PBEsol+D3(BJ) predicts that In2TeSe (P2/m) (remark: doubtful: it includes the strain energy of another functional's geometry) has an energy of mixing from InTe and InSe in the R-3m structure of 9.363 meV/atom.